{"compound": "the CsCl-type RuAl(110) / 7.9 H atoms per nm² / CsCl-type RuAl(110) junction", "system": "listed from the bottom up, close-packed rows parallel", "method": "DFT-r2SCAN", "remark": "an idealized interface", "mean Bader partial charge of H in the interlayer [e]": -0.50, "nearest-neighbour H–Al spacing (minimum) [Å]": 1.85, "nearest-neighbour H–Ru spacing (minimum) [Å]": 1.66}